Calculated properties

Task: estimate the r²SCAN+rVV10 with HSE06 band edges result for MgSe(100) on AlNbO4(001).
Answer: valence-band edge of MgSe above that of AlNbO4 3.74 eV and conduction-band edge of MgSe above that of AlNbO4 1.16 eV

Q: What does r²SCAN+rVV10 with HSE06 band edges give for TiPtSn(100) on CdSiAs2(101)?
A: The valence-band edge of TiPtSn above that of CdSiAs2 is 0.0444 eV and the conduction-band edge of TiPtSn above that of CdSiAs2 is -0.204 eV.

Task: estimate the r²SCAN+rVV10 with HSE06 band edges result for ZnGeO3(0001) on AlAsO4(0001).
Answer: valence-band edge of ZnGeO3 above that of AlAsO4 0.589 eV and conduction-band edge of ZnGeO3 above that of AlAsO4 -1.18 eV

Task: estimate the r²SCAN+rVV10 with HSE06 band edges result for CuInS2(110) on CuGaSe2(110).
Answer: valence-band edge of CuInS2 above that of CuGaSe2 -0.257 eV and conduction-band edge of CuInS2 above that of CuGaSe2 -0.433 eV

Q: What does r²SCAN+rVV10 with HSE06 band edges give for YCuS2(100) on monoclinic Ga2O3(100)?
A: The valence-band edge of YCuS2 above that of Ga2O3 is 2.72 eV and the conduction-band edge of YCuS2 above that of Ga2O3 is 1.21 eV.

Task: estimate the r²SCAN+rVV10 with HSE06 band edges result for monoclinic BiVO4(010) on Gd3NbO7(010) (remark: 4f levels left out).
Answer: valence-band edge of BiVO4 above that of Gd3NbO7 -0.736 eV and conduction-band edge of BiVO4 above that of Gd3NbO7 -1.86 eV

Task: estimate the r²SCAN+rVV10 with HSE06 band edges result for Dy2O3(110) on t-HfO2(100) (remark: 4f levels left out).
Answer: valence-band edge of Dy2O3 above that of HfO2 -0.101 eV and conduction-band edge of Dy2O3 above that of HfO2 -0.914 eV

Q: What does r²SCAN+rVV10 with HSE06 band edges give for Rb2PtS2(001) on KF(100)?
A: The valence-band edge of Rb2PtS2 above that of KF is 3.95 eV and the conduction-band edge of Rb2PtS2 above that of KF is -2.04 eV.

Q: What does r²SCAN+rVV10 with HSE06 band edges give for CaSe(100) on CaMg2As2(10-11), fit 2?
A: The valence-band edge of CaSe above that of CaMg2As2 is -1.15 eV and the conduction-band edge of CaSe above that of CaMg2As2 is -0.150 eV.

Task: estimate the r²SCAN+rVV10 with HSE06 band edges result for hexagonal CdSe(11-20) on TlAlF4(001).
Answer: valence-band edge of CdSe above that of TlAlF4 1.43 eV and conduction-band edge of CdSe above that of TlAlF4 -2.38 eV

Q: What does r²SCAN+rVV10 with HSE06 band edges give for Ima2 Ba2In2O5(100) on P42/mnm MgH2(110)?
A: The valence-band edge of Ba2In2O5 above that of MgH2 is 1.91 eV and the conduction-band edge of Ba2In2O5 above that of MgH2 is -0.786 eV.

Task: estimate the r²SCAN+rVV10 with HSE06 band edges result for BaMg2As2(0001) on LaBr3(10-10).
Answer: valence-band edge of BaMg2As2 above that of LaBr3 2.82 eV and conduction-band edge of BaMg2As2 above that of LaBr3 -0.0147 eV

Task: estimate the r²SCAN+rVV10 with HSE06 band edges result for Fddd BaAu2P4(001) on Pa-3 MgSe2(110).
Answer: valence-band edge of BaAu2P4 above that of MgSe2 1.14 eV and conduction-band edge of BaAu2P4 above that of MgSe2 -0.755 eV

Q: What does r²SCAN+rVV10 with HSE06 band edges give for Si3Ge(110) [diamond structure (100)] on Ge(110), fit 3?
A: The valence-band edge of Si3Ge above that of Ge is -0.362 eV and the conduction-band edge of Si3Ge above that of Ge is -0.208 eV.

Task: estimate the r²SCAN+rVV10 with HSE06 band edges result for Te2O5(001) on TiO2(101) [P4_2/mnm].
Answer: valence-band edge of Te2O5 above that of TiO2 -0.268 eV and conduction-band edge of Te2O5 above that of TiO2 -0.308 eV

Q: What does r²SCAN+rVV10 with HSE06 band edges give for SrGeTeO6(0001) on LiCoO2(0001)?
A: The valence-band edge of SrGeTeO6 above that of LiCoO2 is -2.69 eV and the conduction-band edge of SrGeTeO6 above that of LiCoO2 is -1.70 eV.

Task: estimate the r²SCAN+rVV10 with HSE06 band edges result for I4mm Pb2ZrTiO6(100) [perovskite (110)] on Imma NiFe2O4(100) [spinel (110)].
Answer: valence-band edge of Pb2ZrTiO6 above that of NiFe2O4 -0.516 eV

Q: What does r²SCAN+rVV10 with HSE06 band edges give for I4/mmm Ba4Sb2O(101) on Cmc21 Si2N2O(110)?
A: The valence-band edge of Ba4Sb2O above that of Si2N2O is 2.82 eV and the conduction-band edge of Ba4Sb2O above that of Si2N2O is -2.87 eV.

Task: estimate the r²SCAN+rVV10 with HSE06 band edges result for Pnnm FeAs2(010) on I-42d CuGaSe2(103).
Answer: valence-band edge of FeAs2 above that of CuGaSe2 -0.354 eV and conduction-band edge of FeAs2 above that of CuGaSe2 -0.394 eV

Q: What does r²SCAN+rVV10 with HSE06 band edges give for NaF(100) on GaSb(100), fit 2?
A: The valence-band edge of NaF above that of GaSb is -5.83 eV and the conduction-band edge of NaF above that of GaSb is 2.39 eV.

Task: estimate the r²SCAN+rVV10 with HSE06 band edges result for Cs2TeCl6(100) on Si(100), fit 4.
Answer: valence-band edge of Cs2TeCl6 above that of Si -1.20 eV and conduction-band edge of Cs2TeCl6 above that of Si 0.869 eV

Task: estimate the r²SCAN+rVV10 with HSE06 band edges result for P63/mmc Na3Sb(10-10) on P63mc ZnO(10-10).
Answer: valence-band edge of Na3Sb above that of ZnO 2.19 eV and conduction-band edge of Na3Sb above that of ZnO 0.551 eV

Task: estimate the r²SCAN+rVV10 with HSE06 band edges result for K2PtCl6(111) on BeO(10-10).
Answer: valence-band edge of K2PtCl6 above that of BeO 0.701 eV and conduction-band edge of K2PtCl6 above that of BeO -5.97 eV

Task: estimate the r²SCAN+rVV10 with HSE06 band edges result for GeS(100) on SnO2(110).
Answer: valence-band edge of GeS above that of SnO2 2.77 eV and conduction-band edge of GeS above that of SnO2 1.61 eV

Q: What does r²SCAN+rVV10 with HSE06 band edges give for hexagonal MoS2(0001) on MgPdF6(0001), fit 2?
A: The valence-band edge of MoS2 above that of MgPdF6 is 3.36 eV and the conduction-band edge of MoS2 above that of MgPdF6 is 0.567 eV.

Q: What does r²SCAN+rVV10 with HSE06 band edges give for hexagonal MoTe2(0001) on InP(100)?
A: The valence-band edge of MoTe2 above that of InP is -0.246 eV and the conduction-band edge of MoTe2 above that of InP is -0.419 eV.

Q: What does r²SCAN+rVV10 with HSE06 band edges give for Ca2Ga2O5(110) on Si(100)?
A: The valence-band edge of Ca2Ga2O5 above that of Si is -2.42 eV and the conduction-band edge of Ca2Ga2O5 above that of Si is 0.472 eV.

Q: What does r²SCAN+rVV10 with HSE06 band edges give for ScAlN2(100) [wurtzite (11-20)] on hexagonal MoTe2(0001)?
A: The valence-band edge of ScAlN2 above that of MoTe2 is 0.0755 eV and the conduction-band edge of ScAlN2 above that of MoTe2 is 3.08 eV.

Task: estimate the r²SCAN+rVV10 with HSE06 band edges result for Ca2Ta2O7(100) on TaON(100).
Answer: valence-band edge of Ca2Ta2O7 above that of TaON 1.47 eV and conduction-band edge of Ca2Ta2O7 above that of TaON 2.10 eV

Q: What does r²SCAN+rVV10 with HSE06 band edges give for Sn2S3(001) on t-ZrO2(001)?
A: The valence-band edge of Sn2S3 above that of ZrO2 is 3.17 eV and the conduction-band edge of Sn2S3 above that of ZrO2 is -1.30 eV.

Task: estimate the r²SCAN+rVV10 with HSE06 band edges result for As2Te3(001) on SnS(100).
Answer: valence-band edge of As2Te3 above that of SnS 0.0300 eV and conduction-band edge of As2Te3 above that of SnS -0.534 eV

Q: What does r²SCAN+rVV10 with HSE06 band edges give for R-3c LaAlO3(10-14) on I-42d CuGaS2(110), fit 2?
A: The valence-band edge of LaAlO3 above that of CuGaS2 is -2.77 eV and the conduction-band edge of LaAlO3 above that of CuGaS2 is 0.292 eV.